trigonal Al3N2P (space group P31m); vdW-DF3-opt1 (remark: doubtful: it includes the strain energy of another functional's geometry); energy of formation -1.06 eV per atom
cubic PtAg3 (space group Pm-3m); OFR2; volume 16.2 Å³ per atom
orthorhombic CuPSe (space group Pmn21); MACE-MPA-0 (machine-learned potential) (remark: without LO-TO splitting); top optical phonon 301 cm⁻¹
trigonal Sc2AlF9 (space group P-3m1); PET-MAD-S 1.6 (machine-learned potential); volume 14.7 Å³ per atom